DFT results

Crystal	Space group	Functional	Remark	Energy relative to the composition-weighted average of Ca2ZnN2 and Ba2ZnN2 in their I4/mmm forms [meV per atom]
ordered Ba1.5Ca0.5ZnN2	#38	MACE-MPA-0 (machine-learned potential)	doubtful: the cell and its end members may not have kept one structure	65.66